First-principles data

formula & symmetry & case & functional & remark & substitution energy E_sub [eV] \\
\hline
AgPb2ClBr4 & C2/m & In substituting for Pb, 1 in 6 & SCAN+rVV10 & doubtful: it includes the strain energy of another functional's geometry & 1.01 \\